DFT results

Cu3Au-type Pt$_3$Cd(110) by r²SCAN → vacuum work function 4.8 eV
YbNiBi (space group F-43m), (110) surface by r²SCAN+rVV10 → vacuum work function 3.7 eV
CaAs$_2$P(1-10) (space group P-1) by r²SCAN → vacuum work function 4.9 eV
Zr$_3$As(100) (space group P4$_2$/n) by r²SCAN → vacuum work function 3.4 eV